{"formula": "Ni3Ge (20-21)", "sg": "P6_3/mmc, No. 194", "case": "no spin", "xc": "r²SCAN", "surface energy [J/m2]": 1.96}